gaseous GaMe3(py), name: trimethyl(pyridine)gallium by ωB97M-V//ωB97X-D3(BJ) → contribution of carbon 2p atomic orbitals to the molecular orbital that loses an electron on vertical ionization 76 %, contribution of gallium 4p atomic orbitals to the molecular orbital that loses an electron on vertical ionization 10 %, contribution of hydrogen 1s atomic orbitals to the molecular orbital that loses an electron on vertical ionization 6 %, contribution of carbon 2s atomic orbitals to the molecular orbital that loses an electron on vertical ionization 5 %, rms radius of the orbital vacated by ionization without geometry relaxation 2.0 Å